- BaGeAs2O8 (C2/m), +1% (001) biaxial strain, out-of-plane dimension fixed: DFT (PBEsol) E_strained − E_unstrained 1.758 meV atom⁻¹, mean in-plane stress σ_∥ (positive = tensile) 1.978 GPa
- ZrTiPt2Si2 (P-4m2), -2.4% (100) biaxial strain, out-of-plane dimension fixed: r2SCAN+D3(BJ) E_strained − E_unstrained 27.85 meV atom⁻¹, mean in-plane stress σ_∥ (positive = tensile) -11.13 GPa
- CdZn4Se5 (R3m), -1.5% (0001) biaxial strain: r2SCAN meta-GGA E_strained − E_unstrained 4.056 meV atom⁻¹, mean in-plane stress σ_∥ (positive = tensile) -1.850 GPa
- Cu2Sb-type manganese aluminum germanide (P4/nmm), +1% (110) biaxial strain: MACE-MPA-0 (machine-learned potential) E_strained − E_unstrained 2.046 meV atom⁻¹, mean in-plane stress σ_∥ (positive = tensile) 2.187 GPa
- ScAl3N4 (Amm2), +1% (010) biaxial strain: r2SCAN meta-GGA E_strained − E_unstrained 2.452 meV atom⁻¹, mean in-plane stress σ_∥ (positive = tensile) 3.626 GPa
- CdZnGe2Bi4 (I-4), -4.5% (001) biaxial strain, out-of-plane dimension fixed: MACE-MPA-0 (machine-learned potential) E_strained − E_unstrained 38.56 meV atom⁻¹, mean in-plane stress σ_∥ (positive = tensile) -4.647 GPa
- Rb2Ca2SbBi (P4mm), uniaxial [100] strain of -3%: DFT (PBEsol) E_strained − E_unstrained 3.623 meV atom⁻¹, uniaxial stress (tension positive) -0.946 GPa
- Be6S5O (P31m), +0.8% (0001) biaxial strain: PBEsol+D3(BJ) E_strained − E_unstrained 1.334 meV atom⁻¹, mean in-plane stress σ_∥ (positive = tensile) 2.123 GPa
- RbCl2F (P4/mmm), ε = +1% along [100], all other strain components zero: SCAN E_strained − E_unstrained 0.046 meV atom⁻¹, uniaxial stress (tension positive) 0.313 GPa
- rutile ruthenium dioxide, +1.5% (110) biaxial strain: SevenNet-l3i5 (machine-learned potential) E_strained − E_unstrained 8.455 meV atom⁻¹, mean in-plane stress σ_∥ (positive = tensile) 8.223 GPa
- Rb2TlI3 (Immm), -0.75% (001) biaxial strain: PET-OMat-S (machine-learned potential) E_strained − E_unstrained 0.312 meV atom⁻¹, mean in-plane stress σ_∥ (positive = tensile) -0.135 GPa
- Sc2GeSb2Te7 (P-3m1), -1% (0001) biaxial strain: DFT-LDA E_strained − E_unstrained 1.540 meV atom⁻¹, mean in-plane stress σ_∥ (positive = tensile) -0.801 GPa
- Ba2HfZrO6 (Fm-3m), -2% (001) biaxial strain: r2SCAN meta-GGA E_strained − E_unstrained 15.15 meV atom⁻¹, mean in-plane stress σ_∥ (positive = tensile) -8.404 GPa
- wurtzite CdSe (P63mc), -1% uniaxial strain along [1-100]: BEEF-vdW E_strained − E_unstrained 0.429 meV atom⁻¹, uniaxial stress (tension positive) -0.370 GPa
- ilmenite-type zinc metagermanate (R-3), -1.5% (11-20) biaxial strain: DFT (PBEsol) E_strained − E_unstrained 4.553 meV atom⁻¹, mean in-plane stress σ_∥ (positive = tensile) -5.017 GPa
- CaMg2Sb2 (P-3m1), ε = +1.5% along [11-20], all other strain components zero: BLYP E_strained − E_unstrained 1.594 meV atom⁻¹, uniaxial stress (tension positive) 1.113 GPa
- BaSrScNbO6 (Cm), +1% (001) biaxial strain: r2SCAN+D3(BJ)-ATM E_strained − E_unstrained 2.600 meV atom⁻¹, mean in-plane stress σ_∥ (positive = tensile) 3.053 GPa
- LaCO3F (P-62m), +3.6% shear strain between [0001] and [11-20]: r2SCAN meta-GGA E_strained − E_unstrained 1.882 meV atom⁻¹, tangential stress 1.337 GPa
- TaPt8 (I4/mmm), ε = +1.6% along [100], all other strain components zero: EAM (force field) E_strained − E_unstrained 3.660 meV atom⁻¹, uniaxial stress (tension positive) 4.526 GPa
- Ag2CdSiSe4 (I-42m), +1% uniaxial strain along [001]: rMS-RPBEl E_strained − E_unstrained 0.212 meV atom⁻¹, uniaxial stress (tension positive) 0.300 GPa
- Ru2Al3 (I4/mmm), +3.38% shear, axes [100] and [001]: PET-MAD-S 1.6 (machine-learned potential) E_strained − E_unstrained 5.901 meV atom⁻¹, tangential stress 4.085 GPa
- GaBAs2 (R3m), +0.5% (10-10) biaxial strain: PET-OMat-S (machine-learned potential) E_strained − E_unstrained 0.513 meV atom⁻¹, mean in-plane stress σ_∥ (positive = tensile) 0.909 GPa
- wurtzite ZnTe (P63mc), +2.4% shear strain between [11-20] and [0001]: DFT (PBEsol) E_strained − E_unstrained 0.979 meV atom⁻¹, tangential stress 0.463 GPa
- Be2CdZn2S5 (R3m), +2% (11-20) biaxial strain: MACE-MPA-0 (machine-learned potential) E_strained − E_unstrained 6.644 meV atom⁻¹, mean in-plane stress σ_∥ (positive = tensile) 2.751 GPa
- Sr2TaNbO7 (Cm), -1.5% biaxial strain in the (001) plane: DFT (PBEsol) E_strained − E_unstrained 2.407 meV atom⁻¹, mean in-plane stress σ_∥ (positive = tensile) -1.482 GPa
- BSi2P (I-42d), ε = +2.4% along [100], all other strain components zero: r2SCAN meta-GGA E_strained − E_unstrained 6.298 meV atom⁻¹, uniaxial stress (tension positive) 5.560 GPa
- Y2In2GaN5 (R-3m), -2.25% (10-10) biaxial strain: r2SCAN+SOC E_strained − E_unstrained 12.97 meV atom⁻¹, mean in-plane stress σ_∥ (positive = tensile) -7.722 GPa
- Mg2CdZn3O6 (P3m1), +1.6% biaxial strain in the (10-10) plane, other dimensions held: DFT (PBEsol) E_strained − E_unstrained 6.080 meV atom⁻¹, mean in-plane stress σ_∥ (positive = tensile) 5.805 GPa
- GeSi10C (P3m1), -2% (0001) biaxial strain: MACE-MPA-0 (machine-learned potential) E_strained − E_unstrained 8.266 meV atom⁻¹, mean in-plane stress σ_∥ (positive = tensile) -3.487 GPa
- Cs2RbTlCl4 (I4/mmm), uniaxial [001] strain of +1%: SCAN+rVV10 E_strained − E_unstrained 0.372 meV atom⁻¹, uniaxial stress (tension positive) 0.409 GPa
- Ga7AlS8 (P3m1), uniaxial [11-20] strain of +1%: rVV10 E_strained − E_unstrained 0.666 meV atom⁻¹, uniaxial stress (tension positive) 0.946 GPa
- zinc-blende cadmium sulfide, uniaxial [001] strain of +1%: DFT (PBEsol) E_strained − E_unstrained 0.217 meV atom⁻¹, uniaxial stress (tension positive) 0.286 GPa